Calculations on Ba₂PdPt₃Zn₄ (No. 115) with vdW-DF yield a mean density of states in a window of roughly ±0.4 eV centred on EF of 0.332 states/eV per atom.
With LDA, we obtain for a (10-10) film of RbVBr3 (about 13 Å thick) a maximum atom-resolved spin moment of 2.756 Bohr magnetons.
With r2SCAN+D4, we obtain for the (010) facet of Hg₂S₄SeZn₃ (No. 8) (7.9-Å-thick slab) (remark: doubtful: it includes the strain energy of another functional's geometry) a surface formation energy of 0.45 J m-2.
With HSE06, we obtain for Br substituting for I in a sheet of ZrS2I2 (1 in 12) a substitution energy of -0.52 eV.
Calculations on neutral interstitial oxygen in BaIO₆Tl (No. 149) (27-atom cell, chemical potentials of the pure elements) with HSE06 yield a formation energy of 1.71 eV.
With r2SCAN+rVV10, we obtain for La₂O₂PbSn (No. 99) a LaSnO–LaPbO mixing energy (P4/nmm endmembers as reference) of 2.901 meV atom⁻¹.
Calculations on Ca₂InLaS₂Se₂ (No. 10) with WC yield a ΔHf of -1.78 eV/atom.
With PET-OMat-S (machine-learned potential), we obtain for Al₂Ga₂Li₄Se₃Te₅ (No. 1) a transverse acoustic velocity vT in polycrystalline form of 1.928 km s⁻¹ and a Debye temperature ΘD from the average sound velocity of 210.8 K.
Calculations on Ga₁₃Mg₃ (No. 38) with SOGGA11 yield a mean density of states in a window of roughly ±0.4 eV centred on EF of 0.365 states/eV per atom.
With PET-OMat-S (machine-learned potential), we obtain for Li substituting for Zn (site 1 of 3) in Cd3Zn3S5Se (P1) (1 in 6) a substitution energy of -0.29 eV.
Calculations on a sodium atom occupying an indium lattice site (7-fold site) in In₇Pd₃ (No. 229) (1 of 28 replaced) with PBEsol (remark: doubtful) yield a mean density of states in a window of roughly ±0.4 eV centred on EF of 0.266 states/eV per atom.
With r2SCAN+SOC, we obtain for a lead atom occupying an arsenic lattice site (5-fold site) in As₄Ca₂Ni₃ (No. 99) (1 of 16 replaced) (remark: doubtful: it includes the strain energy of another functional's geometry) a substitution energy of 1.41 eV.